HSE06 hybrid DFT predicts that the titanium-carbon pair (Ti_Hf–C_O) in ferroelectric orthorhombic hafnia (charge -1, spin 1/2, on the O site with 3 Hf at a mean 2.10 Å, about C1 symmetry, nucleus: O with 2 Hf at 2.02 to 2.12 Å and 1 Ti at 2.10 Å, 2.66 Å from the atom with the most spin) (remark: this charge is never the stable one; the electron may be partly the host's own) has an isotropic ¹⁷O hyperfine constant A_iso of -10.3 MHz, an electron–nuclear dipolar coupling constant T for ¹⁷O (A∥ = A_iso + 2T) of -5.94 MHz, a ¹⁷O NQCC of 1.92 MHz, an EFG asymmetry parameter η of 0.71, an integrated spin magnetization in the atom's Voronoi volume of 0.036 electrons and a local s-channel spin population (PAW-sphere projection) of 0.001 electrons.